First-principles data

wurtzite GaN with Gd on 16.7% of the cation sites, (0001) film at +2% biaxial strain, one quasi-random Ga40Gd8N48 cell, single domain by r2SCAN (remark: not checked against measurements) → elastic tensor component C$_{11}$ 258 GPa, elastic tensor component C$_{12}$ 106 GPa, elastic tensor component C$_{13}$ 99 GPa, elastic tensor component C$_{33}$ 262 GPa, elastic tensor component C$_{44}$ 81 GPa
wurtzite GaN with 25% Ca and 25% Ge on the cation sublattice, stress-free, one quasi-random Ga24Ca12Ge12N48 cell, single domain by HSE06 (remark: not checked against measurements) → elastic tensor component C$_{11}$ 238 GPa, elastic tensor component C$_{12}$ 114 GPa, elastic tensor component C$_{13}$ 100 GPa, elastic tensor component C$_{33}$ 245 GPa, elastic tensor component C$_{44}$ 71 GPa